BaCuScTe3 (space group Cmcm), temperature: 300 by Boltzmann equation in PET-OMAD, on a structure that the potential relaxed and DFT didn't -> relative coherence contribution to the lattice thermal conductivity at room temperature (BTE, machine-learned potential) 10 %, relative contribution of four-phonon processes to the scattering of heat-carrying modes at room temperature, from the Boltzmann transport equation with a machine-learned potential 13 %, phonon MFP at 50% of cumulative κL at room temperature from the Boltzmann transport equation with an MLIP 11.5 nm
Sr2Pb (space group Pnma), temperature: 300 by Boltzmann equation in PET-MAD, on a structure that the potential relaxed and DFT didn't -> relative coherence contribution to the lattice thermal conductivity at room temperature (BTE, machine-learned potential) 9 %, relative contribution of four-phonon processes to the scattering of heat-carrying modes at room temperature, from the Boltzmann transport equation with a machine-learned potential 8 %, phonon MFP at 50% of cumulative κL at room temperature from the Boltzmann transport equation with an MLIP 16.4 nm
orthorhombic antiperovskite Ba3GeO, temperature: 300 by Boltzmann equation in PET-MAD, on a structure that the potential relaxed and DFT didn't -> relative coherence contribution to the lattice thermal conductivity at room temperature (BTE, machine-learned potential) 23 %, relative contribution of four-phonon processes to the scattering of heat-carrying modes at room temperature, from the Boltzmann transport equation with a machine-learned potential 11 %, phonon MFP at 50% of cumulative κL at room temperature from the Boltzmann transport equation with an MLIP 7.6 nm
TlYSe2 (space group R-3m), temperature: 300 by Boltzmann equation in PET-MAD, on a structure that the potential relaxed and DFT didn't -> relative coherence contribution to the lattice thermal conductivity at room temperature (BTE, machine-learned potential) 5 %, relative contribution of four-phonon processes to the scattering of heat-carrying modes at room temperature, from the Boltzmann transport equation with a machine-learned potential 20 %, phonon MFP at 50% of cumulative κL at room temperature from the Boltzmann transport equation with an MLIP 5.5 nm
BaB2Se2S2 (space group F222), temperature: 300 by Boltzmann equation in PET-MAD, on a structure that the potential relaxed and DFT didn't -> relative coherence contribution to the lattice thermal conductivity at room temperature (BTE, machine-learned potential) 2 %, relative contribution of four-phonon processes to the scattering of heat-carrying modes at room temperature, from the Boltzmann transport equation with a machine-learned potential 9 %, phonon MFP at 50% of cumulative κL at room temperature from the Boltzmann transport equation with an MLIP 22.2 nm
Rb2SnAs2 (space group Ibam), temperature: 300 by Boltzmann equation in PET-OMAD, on a structure that the potential relaxed and DFT didn't -> relative coherence contribution to the lattice thermal conductivity at room temperature (BTE, machine-learned potential) 18 %, relative contribution of four-phonon processes to the scattering of heat-carrying modes at room temperature, from the Boltzmann transport equation with a machine-learned potential 20 %, phonon MFP at 50% of cumulative κL at room temperature from the Boltzmann transport equation with an MLIP 4.7 nm
Na2Bi3In3O12 (space group R3), temperature: 300 by Boltzmann equation in PET-MAD, on a structure that the potential relaxed and DFT didn't -> relative coherence contribution to the lattice thermal conductivity at room temperature (BTE, machine-learned potential) 19 %, relative contribution of four-phonon processes to the scattering of heat-carrying modes at room temperature, from the Boltzmann transport equation with a machine-learned potential 10 %, phonon MFP at 50% of cumulative κL at room temperature from the Boltzmann transport equation with an MLIP 41.7 nm
BaCa2P2 (space group P-3m1), temperature: 300 by Boltzmann equation in PET-MAD, on a structure that the potential relaxed and DFT didn't -> relative coherence contribution to the lattice thermal conductivity at room temperature (BTE, machine-learned potential) 2 %, relative contribution of four-phonon processes to the scattering of heat-carrying modes at room temperature, from the Boltzmann transport equation with a machine-learned potential 7 %, phonon MFP at 50% of cumulative κL at room temperature from the Boltzmann transport equation with an MLIP 49.5 nm
PtGeS (space group Pca2_1), temperature: 300 by Boltzmann equation in PET-MAD, on a structure that the potential relaxed and DFT didn't -> relative coherence contribution to the lattice thermal conductivity at room temperature (BTE, machine-learned potential) 0.0 %, relative contribution of four-phonon processes to the scattering of heat-carrying modes at room temperature, from the Boltzmann transport equation with a machine-learned potential 3 %, phonon MFP at 50% of cumulative κL at room temperature from the Boltzmann transport equation with an MLIP 136.8 nm
LiSrInF6 (space group P-31c), temperature: 300 by Boltzmann equation in PET-MAD, on a structure that the potential relaxed and DFT didn't -> relative coherence contribution to the lattice thermal conductivity at room temperature (BTE, machine-learned potential) 19 %, relative contribution of four-phonon processes to the scattering of heat-carrying modes at room temperature, from the Boltzmann transport equation with a machine-learned potential 9 %, phonon MFP at 50% of cumulative κL at room temperature from the Boltzmann transport equation with an MLIP 13.8 nm
Th2PON (space group P3m1), temperature: 300 by Boltzmann equation in PET-MAD, on a structure that the potential relaxed and DFT didn't -> relative coherence contribution to the lattice thermal conductivity at room temperature (BTE, machine-learned potential) 1 %, relative contribution of four-phonon processes to the scattering of heat-carrying modes at room temperature, from the Boltzmann transport equation with a machine-learned potential 5 %, phonon MFP at 50% of cumulative κL at room temperature from the Boltzmann transport equation with an MLIP 70.6 nm
Li6MgTiN4 (space group I-4), temperature: 300 by Boltzmann equation in PET-MAD, on a structure that the potential relaxed and DFT didn't -> relative coherence contribution to the lattice thermal conductivity at room temperature (BTE, machine-learned potential) 15 %, relative contribution of four-phonon processes to the scattering of heat-carrying modes at room temperature, from the Boltzmann transport equation with a machine-learned potential 14 %, phonon MFP at 50% of cumulative κL at room temperature from the Boltzmann transport equation with an MLIP 10.7 nm